PBEsol on r2SCAN+rVV10 geometries predicts that a shorted capacitor of tetragonal (P4mm) BaTiO3 (001) between TiC(001) electrodes (16 cation planes thick, ending in TiO2 below and BaO above, rock-salt TiC strained to fit the film, abrupt single-domain model, polarized toward the top interface) (remark: the same calculation in HSE06 missed its lab check; the electrode is strained by up to 8.2%; a band edge may be pinned at the Fermi level) has an electron barrier (interface that the polarization points away from) of 0.64 eV, an electron barrier (interface that the polarization points toward) of 0.21 eV, a hole barrier (interface that the polarization points away from) of 1.17 eV and a hole barrier (interface that the polarization points toward) of 1.61 eV.
transition-state theory on optB88-vdW//r2SCAN+rVV10 (no better than guessing on published processes) gives the initial uptake of tricarbonyl(cycloheptatriene)molybdenum after the inhibitor ethanol (100 Pa; a full layer wherever it stays) on bare Mo(110) versus amorphous Si3N4 with 4.3 NH2 and 4.3 NH per nm² (precursor at 10 Pa) (remark: r2SCAN+rVV10 missed its lab check on sticking probabilities; first steps on ideal surfaces, not a film's selectivity; one patch of a glass that a learned potential made; the slab has a lower form; this approach missed its lab check on selectivity; uptake on Mo(110) is rough; uptake on Si3N4 is rough) a log10 of the uptake rate on Mo(110) over that on Si3N4 (150 °C) of -10.7, a log10 of the uptake rate on Mo(110) over that on Si3N4 (250 °C) of -9.1 and a log10 of the uptake rate on Mo(110) over that on Si3N4 (350 °C) of -8.0.
optB88-vdW//rev-vdW-DF2 predicts that hexagonal zirconium monophosphide (P63/mmc) (remark: not checked against measurements) has a harmonic enthalpy of formation at 298 K (from solid Zr and black phosphorus) of -1.455 eV/atom.
a collision-limit estimate on ωB97M-V//PBE0-D3(BJ) predicts that the gas-phase reaction Pd(PF3)4 → Pd(PF3)3 + PF3 (remark: not checked against measurements; at the collision or kT/h limit) has a log10 of an upper bound on the high-pressure rate constant in s⁻¹ (300 °C) of 13.1.